Computed values

compound & space group & case & theory & result \\
\hline
LiAgTe$_{2}$ & Pnma & no spin & r2SCAN+rVV10 & theoretical smallest direct band-gap energy E$_{g}$,dir 0.92 eV \\
BS & I4/m & temperature: 300 & Boltzmann equation in PET-MAD, on a structure that the potential relaxed and DFT didn't & off-diagonal fraction κ$_{OD}$/κ$_{L}$ at 300 K (phonon Boltzmann transport, MLFF) 0.0 %; τ$_{4ph}$⁻¹/τ$_{tot}$⁻¹ for heat-carrying phonons at T = 300 K (machine-learned potential, Boltzmann equation) 2 %; phonon mean free path at which the normalized cumulative κ$_{L}$ reaches 0.5 (BTE with an MLFF, T = 300 K) 159.3 nm \\